A free-standing 0.46 nm diameter [10-10] nanowire of Al3Ir [P63/mmc] (8 atoms per repeat, as Al6Ir2, 300 K, current along the wire) was studied in DFT (r2SCAN) (remark: not checked against measurements; partly reconstructed from the ideal cut; magnetic here, unlike the bulk, perhaps spuriously; very sensitive to the Fermi level), where its ballistic conductance (Fermi level shifted by -0.2 eV) equals 1.40 G₀, its ballistic conductance (Fermi level shifted by -0.1 eV) equals 1.03 G₀, its ballistic conductance (Fermi level shifted by +0.1 eV) equals 2.13 G₀ and its ballistic conductance (Fermi level shifted by +0.2 eV) equals 2.95 G₀.
the gas-phase ion-pair formation e⁻ + CoCp(CO)(NCMe) → Co(CO)(NCMe)⁺ + Cp⁻ + e⁻ (NCMe: acetonitrile) was studied in ωB97M-V//ωB97X-D3(BJ) (remark: not checked against measurements; a ground state's spin is unsure), where its thermochemical threshold energy at 0 K equals 6.40 eV.
Mg interstitial at a perfect basal screw dislocation in hexagonal aluminum nitride [P6_3mc, no. 186] (Burgers vector 1/3⟨11-20⟩, line along ⟨11-20⟩, core structure: shuffle set, in the middle of a six-membered ring, one defect per 12.4 Å of line) was studied in DFT (r2SCAN), where its distance from Mg to its nearest atom (in the bulk, charge +2) equals 2.00 Å and its Löwdin charge of Mg (in the bulk, charge +2) equals 1.74 e.
Within RPBE//rev-vdW-DF2, acac adsorbed on Al/Ru-terminated RuAl(110) (acac: acetylacetonate) (remark: the same calculation in rev-vdW-DF2 missed its lab check) is found to have a formation energy (against CH4(g), H2O(g) and H2(g)) of 5.92 eV.
Within DFT (PBEsol), the band of the Si-O stretch of O bonded to Hf and Si (mixed with the Hf-O stretch of O bonded to Hf and Si; one mode per cell) at the reacting site before the step Hf-O-H* + SiH(NMe2)3 → Hf-O-SiH(NMe2)2* + HNMe2 (earlier: HfCl4 binds at O-H and loses Cl as HCl, then H2O replaces the grafted group's Cl with OH, releasing HCl (three times)) on α-cristobalite SiO2(101) with 4.9 single silanols per nm² (1.6 nm² cell) (remark: not checked against measurements; rough, from few k-points) is found to have an infrared intensity (per cell, summed over both in-plane directions) of 33 km/mol.
gaseous CHClBr2 (name: dibromochloromethane) was studied in G0W0@ωB97X-D3(BJ)//ωB97X-D3(BJ) (remark: not checked against measurements), where its binding energy of occupied level 8 (counted from the highest, with levels of like energy grouped) equals 21.0 eV, its binding energy of occupied level 9 (counted from the highest, with levels of like energy grouped) equals 25.3 eV and its binding energy of occupied level 10 (counted from the highest, with levels of like energy grouped) equals 28.1 eV.
Within TASK, an As vacancy in the interfacial region of pseudomorphic Al0.25Ga0.75As on GaAs(001) (7.8 Å into the Al0.25Ga0.75As from interface 2, at a site bonded to 1 Al + 3 Ga) (remark: one site in one model; not converged with the cell's size; the same calculation in HSE06 missed its lab check) is found to have an effective correlation energy U (charge -1) of 0.44 eV and an effective correlation energy U (charge -2) of 0.01 eV.
Within DFT (r2SCAN), a Si dangling bond (backed by three Si, a centre of the Pb family) near the interface of SiO2 on (110)-oriented Si (0.9 Å into the Si from interface 1, total charge 0, reaction: Si• + NH3 → Si-NH2 + H) (remark: one path at one site in one model; the bonds that change differ from those named; the released atom ends up bonded, not free; the products have a lower arrangement; not checked against measurements) is found to have a reverse barrier of 0.27 eV.
Within PBEsol on r2SCAN geometries, the recoil ejection of S from the surface of S/Cu(111) at a coverage of 9.1 atoms/nm² (kick along the outward normal to the S atom, which has 3 S-Cu bonds to the surface and is outermost, 0.66 nm² cell at 0 K) (remark: the same calculation in r2SCAN missed its lab check on differences between elements' cohesive energies) is found to have a frozen-atom removal energy (to take neutral S far away with every atom frozen) of 6.44 eV.
An In atom (bonded to 5 O; to 6 O without the defect; 3.31 Å from the defect) at interstitial H (charge -1; as a hydroxyl; nearest metals Ga at 2.3 Å, Ga at 2.4 Å, Ga at 2.6 Å, Ga at 3.0 Å and In at 3.3 Å) in indium gallium oxide (amorphous, 1 In per 2 Ga) was studied in LAK on r2SCAN geometries (remark: such values missed their lab check, which had only other elements; a learned potential made the glass; metals trap two of the electrons, and in HSE06 such forms are almost never as stable as charge +1), where its quadrupole coupling C_Q of ¹¹⁵In equals 327 MHz.
Within r2SCAN+rVV10//rev-vdW-DF2, the Al(CH3)3* → Al(CH3)2* + CH3* step on an Al-terminated θ-CuAl2(001) slab carrying 2.2 co-adsorbed hfac per nm² (1.83 nm² cell, hfac: hexafluoroacetylacetonate) (remark: the same calculation in rev-vdW-DF2 missed its lab check on clean surfaces' barriers; the layer rearranges into a lower form than its reference; the surface itself rearranges; the layer has a lower arrangement that the search missed; counts from the reactant's rearranged layer; the search may have missed a lower arrangement of the layer) is found to have a reverse activation barrier from the separately adsorbed products of 1.06 eV.
Within LAK on r2SCAN geometries, an O atom (bonded to 2 In and 2 Ga; 3.67 Å from the defect) at interstitial H (charge +1; as a hydroxyl; nearest metals Ga at 2.5 Å, In at 2.6 Å, In at 2.9 Å, In at 3.0 Å and In at 3.1 Å) in amorphous In-Ga oxide (In:Ga = 3:1) (remark: such values missed their lab check; a learned potential made the glass) is found to have a quadrupole coupling C_Q of ¹⁷O of -2.68 MHz.
the elementary step Ni(PF3)2* → Ni(PF3)* + PF3* on Ni-terminated δ-phase Ni2Si(100) (b < a < c setting) was studied in RPBE//rev-vdW-DF2 (remark: this method puts whole depositions too far uphill), where its reaction energy (each species adsorbed separately) equals -1.20 eV.
The ligand transfer O* + COCl2 → O-COCl* + Cl*, which hands Cl to a top Hf atom (originally bonded to 6 O) on clean m-HfO2(-111) (1.31 nm² cell) was studied in HSE06-D3(BJ)//r2SCAN+rVV10 (remark: not checked against measurements), where its adsorption energy before reaction (negative if bound) equals -0.87 eV, its reaction energy (from the separated reactants to the product) equals -3.05 eV and its reaction energy (from the separated reactants to the product, at the best site found) equals -3.21 eV.
Within hybrid DFT (HSE06), a chromium-on-silicon substitution in zinc-blende silicon carbide (3C polytype, charge +1, spin 1/2, about D2d symmetry, nucleus: Si with 4 C at 1.88 to 1.92 Å, 3.09 Å from the atom with the most spin, mean of 4 alike) (remark: the isotropic part lacks core polarization) is found to have a principal ²⁹Si hyperfine value (smallest in size) of -2.58 MHz, a principal ²⁹Si hyperfine value (middle in size) of -4.63 MHz and a principal ²⁹Si hyperfine value (largest in size) of -5.50 MHz.
Within HSE06 ΔSCF on r2SCAN geometries, a sulfur-on-oxygen substitution next to a sulfur-on-oxygen substitution in monoclinic gallia (charge +2, on the O site with 3 Ga at 1.84 to 1.94 Å, atom: O with 4 Ga at 1.90 to 2.09 Å, 3.0 Å from the defect) (remark: such values missed their lab check) is found to have a core-level O 1s binding-energy shift (relative to the same site in the perfect crystal) of 0.80 eV and a core-level O 1s binding-energy shift (relative to the mean over O's sites in the perfect crystal) of 0.90 eV.
Within r2SCAN+rVV10, a gain peak (mostly the Si-H stretch of SiH bonded to three Si; the lower in wavenumber of 2 such) in the infrared difference spectrum (after less before, reacting groups only, field normal to the surface, 20 cm-1 line width) of the step GaCl3(g) → GaCl2* + Cl* (at two bonded surface atoms (bare Si and bare Si)) on Si(110) slab with H atoms on the remaining surface sites (1.3 nm² cell) (remark: the product may have lower forms) is found to have a harmonic wavenumber of 2119 cm-1.
thermal ALD of iridium films on Ir(100) from Ir(CH2CHCH2)3, with H2O as the second reactant (doses: 10 Pa for 2 s then 100 Pa for 10 s, with 5 s purges) was studied in a mean-field microkinetic model on r2SCAN+rVV10//rev-vdW-DF2 (worse than guessing on published processes) (remark: this model missed its lab check; the model has no sink for the precursor's carbon, so any that stays limits growth), where its lowest temperature of the ALD window (scanned from 50 to 400 °C) equals 200 °C.
Within RPBE//r2SCAN+rVV10, the etch step *TiF2 + *O + HF(g) + H2O(g) → *TiF2-F + *O-H + H2O(g) (HF splitting its H-F bond over TiF2 and O, with H2O as the proton's relay) on fluorinated rutile TiO2(110), with 5.2 terminal F and 5.2 bridging F per nm² (at a site where one Ti atom starts bonded to O at 1.86, O at 1.90, O at 1.90, O at 2.02, F at 1.97, F at 1.97 Å, 1.15 nm² cell) (remark: not checked against measurements; a better way to the gas may need less; sensitive to the slab's thickness; the product is barely a minimum; the surface is metastable, as it has a lower form) is found to have a desorption energy of the gaseous product of 0.09 eV.
Within PBEsol on r2SCAN geometries, an extra B atom in amorphous Ru50Zr50 (relaxed from the largest voids, mean over sites) (remark: not checked against measurements; a learned potential made the glass) is found to have a solution energy (against bulk B) of -0.81 eV and a solution energy at the easiest hop's saddle (against bulk B) of -0.05 eV.
An aluminum-on-silicon substitution next to a boron-on-silicon substitution in sinoite (disilicon dinitride oxide) (in its lowest form at each charge) was studied in DFT (r2SCAN) (remark: the supercell may bias an open shell's anisotropy; not checked against measurements), where its slope of the formation energy with tensile biaxial strain in the (001) plane (charge +1, Fermi level at the valence band top) equals 103 meV/% and its slope of the formation energy with tensile strain under uniaxial stress along [100] (charge +1, Fermi level at the valence band top) equals 32 meV/%.
Within PBE0-D3(BJ)/SMD//B3LYP-D4 with no outer waters, the aqueous equilibrium [NbO(C2H4NO2)(OH)2(H2O)] + C2H5NO2 ⇌ [NbO(C2H4NO2)(C2H5NO2)(OH)2] + H2O (ligand, in any protonation state: glycinate) (remark: not checked against measurements, and ωB97M-V/SMD's mean absolute error on binding constants is 9.3 log units) is found to have a log10 of the equilibrium constant at 25 °C of 1.5.
A surface Co atom (bonded to 9 Co, and to C of the adsorbate; 0.1 Å above the adsorbate-free surface's top heavy atom; one of 3 alike) beside reacted AlHMe2 (split into CH3Al (on Co), H (on Co) and CH3 (on Co)) on pristine Co(0001) (coverage 1.19 per nm²) was studied in RPBE ΔSCF on r2SCAN+rVV10 geometries (remark: its lab check passed, but had no case like this; other products may be lower; about the mean of a spin-split line), where its core-level Co 2p3/2 binding-energy shift (relative to the substrate's own line) equals -0.11 eV.
Within hybrid DFT (HSE06), C on O's site with added H near the interface of amorphous Al2O3 on β-Ga2O3(-201) (3.4 Å into the β-Ga2O3 from interface 1) (remark: one site in one model; a metastable level; includes a wider rearrangement of the stack; this method missed its lab check) is found to have a transition level above valence band of β-Ga2O3 (+3/+2) of 3.02 eV.
The reaction La(SCH3)* + 2 Cl* → La vacancy + LaCl2(SCH3)(g) at a top La atom (originally bonded to 8 Cl) on LaCl3 surface with (10-10) orientation (1.96 nm² cell) was studied in rev-vdW-DF2//r2SCAN+rVV10 (remark: not checked against measurements), where its desorption energy of the etch product equals 4.96 eV.
The reaction Ge-Se + NH3 → Ge-NH2 + H-Se of one molecule with one Ge-Se bond in GeSe in non-crystalline form (lowest found in a search over such bonds) was studied in r2SCAN+rVV10 (remark: this method missed its lab check on reaction energies; a learned potential made the glass), where its reaction energy (from the free gas and the empty glass, negative if favourable) equals 0.42 eV.
An O atom (neighbours In at 2.14 Å (which has 5 O), In at 2.20 Å (6 O), In at 2.26 Å (6 O), In at 2.27 Å (5 O); 3.6 Å from the defect) at an O vacancy (charge +2; the missing O was bonded to 3 In; nearest metals In at 2.3 Å, In at 2.4 Å, In at 2.8 Å, In at 3.6 Å and In at 3.6 Å) in a-In–Ga–Zn–O with cation ratio In:Ga:Zn = 4:1:1 was studied in DFT (r2SCAN) (remark: such values missed their lab check; a learned potential made the glass; includes a lasting rearrangement of the glass), where its quadrupole coupling C_Q of ¹⁷O equals -1.53 MHz and its field-gradient asymmetry η equals 0.56.
Within collision-limit rate theory on ωB97M-V//ωB97X-D3(BJ), the gas-phase ligand exchange ZnCl2 + Al(N(CH3)2)3 → Zn(N(CH3)2)Cl + Al(N(CH3)2)2Cl (remark: not checked against measurements; no saddle was found, and the real rate may be far lower; the pair may be trapped as a complex) is found to have a log10 of an upper bound on the rate constant in cm³ molecule⁻¹ s⁻¹ (100 °C, high-pressure limit) of -12.3, a log10 of an upper bound on the rate constant in cm³ molecule⁻¹ s⁻¹ (200 °C, high-pressure limit) of -11.2, a log10 of an upper bound on the rate constant in cm³ molecule⁻¹ s⁻¹ (300 °C, high-pressure limit) of -10.6 and a log10 of an upper bound on the rate constant in cm³ molecule⁻¹ s⁻¹ (400 °C, high-pressure limit) of -10.2.
Within RPBE ΔSCF on r2SCAN+rVV10 geometries, a C atom (in C5H7O; bonded to 2 C and O, and to 2 Ti of the surface) of reacted acetylacetone (enol) (split into C5H7O (on Ti), O (on Ti) and H (on Ti)) on pristine Ti(0001) (coverage 0.84 per nm²) (remark: its lab check passed, but had no case like this; other products may be lower) is found to have a core-level C 1s binding energy (from the Fermi level, calibrated to one measured line) of 285.46 eV.
the aqueous cleavage of the Si-O bond of SiF3-OAl(OH)3⁻ (a cluster model of a silicate of Al) by acid hydrolysis with H3O⁺ (3 further explicit waters, etchant at 1 mol/L, associative path) was studied in PBE0-D3(BJ)/SMD//B3LYP-D4 (remark: this method missed its lab check; includes the metal's uptake of water; the metal may hold too few waters; forms with a further bridge, which can be much lower, were left out), where its Gibbs energy of the reactant complex relative to the separated reactants (25 °C) equals -23.0 kJ/mol, its Gibbs energy of the first transition state relative to the separated reactants (Si-O forms and H transfer, 25 °C) equals 13.6 kJ/mol, its Gibbs energy of the first intermediate relative to the separated reactants (adduct, 25 °C) equals -3.0 kJ/mol, its Gibbs energy of the second transition state relative to the separated reactants (H transfer, 25 °C) equals 12.8 kJ/mol, its Gibbs energy of the second intermediate relative to the separated reactants (adduct, 25 °C) equals 1.5 kJ/mol and its Gibbs energy of the third transition state relative to the separated reactants (Si-O breaks, 25 °C) equals 23.7 kJ/mol.
O on As's site next to Si on Ga's site in zinc-blende GaAs [F-43m] (charge -1, spin 1/2, about Cs symmetry, nucleus: O with 1 Si at 1.60 Å and 1 Ga at 1.95 Å, part of the defect, 2.95 Å from the atom with the most spin) was studied in hybrid DFT (HSE06) (remark: this charge is never the stable one; rough, as it's sensitive to the k-mesh), where its principal ¹⁷O hyperfine value (smallest in size) equals -0.21 MHz, its principal ¹⁷O hyperfine value (middle in size) equals -1.11 MHz, its principal ¹⁷O hyperfine value (largest in size) equals -7.64 MHz and its core-polarization part of the isotropic ¹⁷O hyperfine coupling equals 2.21 MHz.
the reactant complex of the gas-phase ligand exchange Ir(acac)3 + BH3 → IrH(acac)2 + BH2OC(CH3)(CHC(CH3)(O)) (singlet; acac: acetylacetonate) was studied in r2SCAN-D4//ωB97X-D3(BJ) (remark: not checked against measurements), where its enthalpy at 298 K relative to the separated reactants equals -60.5 kJ/mol.